First-principles data

Formula; Symmetry; Case; Functional; Remark; Mean electron mass [electron masses]
orthorhombic HfSnSi2O8; Immm, no. 71; -; PBEsol; -; 0.34
rhombohedral Ge3Si7; R3m, no. 160; -; PBEsol; -; 0.26
orthorhombic WCrO6; Amm2, no. 38; -; r2SCAN+rVV10; -; 0.60
LaScO3; P3m1; -; rSCAN; -; 1.02
cubic Ag3NbS4; P-43m, no. 215; -; PBEsol; doubtful; 1.34
rhombohedral Pb2HfSnO6; R3m, no. 160; -; PBEsol+U; -; 0.35
trigonal Ge2SbAsTe5; P3m1, no. 156; -; GLLB-SC; -; 0.09
InGa3Se4; P3m1; -; PBE+D3(BJ); -; 0.09
SbF5; P63/mmc; -; r2SCAN+D3(BJ); -; 0.77
rhombohedral ScAlO3; R32, no. 155; -; PBEsol; -; 1.79
cubic Al4SbAs3; P-43m, no. 215; -; LDA+SOC; -; 0.15
In2Ga2SSe3; -; freestanding sheet, in-plane strain: +0.75%, biaxial; GLLB-SC; -; 0.23
alpha-berlinite (AlPO4); -; (0001) plane strained biaxially by -1%; PBE; -; 0.51
rhombohedral NaAsF6; R-3, no. 148; -; PBEsol; -; 0.78
rhombohedral ScInO3; R32, no. 155; -; r2SCAN; -; 0.37
rhombohedral InGaO3; R-3, no. 148; -0.8% uniaxial strain parallel to [1-100]; PBEsol; -; 0.17
MgIn2S4; Fd-3m; -; PBEsol; -; 0.38
orthorhombic MgZrTiO5; Amm2, no. 38; applied [100]–[010] shear of +4.5%; LDA; doubtful; 2.87
orthorhombic GeSi2O6; C222, no. 21; -; PBEsol; -; 0.58
tetragonal SrMgTi2O6; I4mm, no. 107; -; r2SCAN; doubtful; 0.90
monoclinic SiGe2N4; P21/m, no. 11; (010) plane strained biaxially by +3%; mBJ; -; 0.35
orthorhombic AlB7P8; Fmm2, no. 42; -; PBE+D3(BJ); -; 0.27
GaAlN2; P3m1; +1% uniaxial strain along [1-100]; GLLB-SC; -; 0.25
orthorhombic AgCuHgI4; P222, no. 16; -; PBE; doubtful; 0.29
tetragonal NaGaH4; P42/nmc, no. 137; -; mBJ; -; 0.56
wurtzite AlN; -; -; PBE+D3(BJ); -; 0.35
trigonal Zn2SeTe; P3m1, no. 156; -2.4% uniaxial strain parallel to [0001]; PBE; -; 0.09
Cd2ZnS3; I-4m2; +1% uniaxial strain along [100]; PBEsol; -; 0.13
trigonal YLuO3; P3m1, no. 156; -; PBEsol; doubtful; 0.47
orthorhombic Na5LiS6; Amm2, no. 38; -; PBE; -; 0.34
cubic MnGa2O4; Fd-3m, no. 227; -; r2SCAN; -; 0.28
tetragonal FeGa3; P42/mnm, no. 136; (001) plane strained biaxially by -1.2%; LDA; -; 0.87